Simulation summary

PET-OMAD-S (machine-learned potential) gives AlCuZr in Imma (+3% uniaxial strain along [010], other dimensions held) an energy relative to the unstrained structure of 8.540 meV per atom and a uniaxial tensile stress (negative in compression) of 5.583 GPa.

SevenNet-l3i5 (machine-learned potential) gives Sc2S3 in Fddd (+1.2% biaxial strain in the (001) plane) an energy relative to the unstrained structure of 2.065 meV per atom and an average in-plane stress (tensile positive) of 1.259 GPa.